According to PBEsol+D3(BJ), ZnCsP (P-6m2) (-2.4% uniaxial strain along [1-100]) has a volume of 25.8 Å³/atom.